[DFT-PBEsol] Hf2MnNi (P4/mmm): ΔE_f = -0.4 eV atom⁻¹